crystal & symmetry & case & theory & remark & result \\
\hline
β-lead(II) tellurite & - & tellurium antisite on the lead site (TePb), optimal growth conditions for forming the defect & r²SCAN with HSE06 band edges & - & formation energy at the VBM for charge state +2 -2.90 eV; formation energy at the VBM for charge state +1 -0.38 eV; formation energy at the VBM for charge state 0 2.13 eV; formation energy at the VBM for charge state -1 5.06 eV; formation energy at the VBM for charge state -2 7.51 eV \\
LaFe2P2 & I4/mmm & (001) slab, La-terminated, with P beneath & r²SCAN & - & WF 3.12 eV \\
Sr3Ta2O8 & C2/c & - & r²SCAN & - & atomic volume 15.3 Å^3/atom \\
BiSbTe3 & P21/m & (10-1) slab, Te-terminated, with Te and Sb beneath & r²SCAN+rVV10 & - & surface energy γ 0.21 J/m2 \\
garnet Y3Al5O12 & - & migration of the carbon interstitial, doubly negative & RPA+ on r²SCAN's orbitals & this method missed its lab check & migration barrier in all three dimensions 1.41 eV \\
rutile germanium oxide & P42/mnm & gallium substitutional on germanium (GaGe) & PBE0 & - & (0/-1) CTL above the VBM 0.62 eV \\
pyrochlore bismuth platinate & - & chlorine substitutional on oxygen (ClO), 48f site at (0.42, 0.12, 0.12) & r²SCAN with HSE06 band edges & further charges may be stable & (+1/0) CTL above the VBM 1.49 eV; (+1/0) CTL below the CBM 0.60 eV \\
Gd2Ti0.25Sn1.75O7 & Fd-3m & chemically disordered alloy & r²SCAN & - & mean absolute spin magnetic moment within Gd atomic spheres 6.85 μ_B \\
BaSrO2 & R-3m & lanthanum substitutional on barium (LaBa) & DD-RSH-CAM & - & (+1/0) CTL above the VBM 5.38 eV; (+1/0) CTL below the CBM 0.00 eV \\
AlN (aluminium nitride) & - & carbon substitutional on nitrogen complexed with a missing aluminum atom (CN–VAl) & r²SCAN & C_N–v_Al(-4) may not be converged; C_N–v_Al can rearrange into a lower defect; v_Al can rearrange into a lower defect & pair binding energy (isolated defects minus complex) for C_N⁻¹ + V_Al⁻³ -> (C_N-V_Al)⁻⁴ -1.98 eV \\
SmRu2 & P63/mmc & (10-10) surface, ending in Sm2Ru over 2 Ru & r²SCAN & - & direction-averaged surface stress (tensile positive) 4.0 N/m \\
Sc3P & Pnma & (100) slab, terminated by half a layer of Sc, with Sc beneath & r²SCAN & - & WF 3.18 eV \\
Ba2NbWN5 & Cmc21 & (010) surface, ending in half a plane of N over N and W, from the bulk band edges & r²SCAN & - & ionisation energy 5.42 eV \\
Ca4LaO(BO3)3 (LaCOB) & Cm & lithium substitutional on calcium (LiCa), 4b site (0.13, 0.32, 0.34) & r²SCAN with HSE06 band edges & further charges may be stable & number of singly occupied orbitals in the 0 charge state 1; number of singly occupied orbitals in the -1 charge state 0.00 \\
NaLi2CuBr4 & I-42m & missing lithium atom (VLi) & r²SCAN+rVV10 with HSE06 band edges & further charges may be stable & (0/-1) CTL above the VBM 1.30 eV; (0/-1) CTL below the CBM 2.73 eV \\
Zn2SiO4-III & Pnma & Eu on Zn's site & HSE06 & - & (+1/0) CTL above the VBM 3.21 eV; (+1/0) CTL below the CBM 1.49 eV \\